According to DFT-r2SCAN, rhombohedral CaLaAsTe in R3m, no. 160 has an E_form of -1.8 eV/atom. According to optPBE-vdW, trigonal SrMgAu₂Al₂ in P3̄m1, no. 164 has an E_form of -0.6 eV/atom. At the DFT (LDA) level, tetragonal Cr₄In in I4/m, no. 87 (remark: doubtful: it includes the strain energy of another functional's geometry) shows an E_form of 0.3 eV/atom. According to OFR2, Sc2TaC2 in C2/c has an E_form of -0.7 eV/atom. At the DFT (LDA) level, monoclinic ordered La₂Se₀.₇₅S₂.₂₅ in Pm, no. 6 (remark: doubtful: it includes the strain energy of another functional's geometry) shows an E_form of -2.3 eV/atom. According to RPA@r2SCAN, tetragonal CsKCaH₄ in I4mm, no. 107 (remark: doubtful: it includes the strain energy of another functional's geometry) has an E_form of -0.4 eV/atom. At the DFT (LDA) level, Pb2SeTe in Pmmn (remark: doubtful: it includes the strain energy of another functional's geometry) shows an E_form of -0.4 eV/atom. According to DFT-PBEsol, monoclinic scandium oxide in C2/m, no. 12 has an E_form of -3.6 eV/atom. In experiments on Sc2O3 (C-type (bcc), Ia-3), the formation enthalpy is -1909 kJ/mol (298.15 K).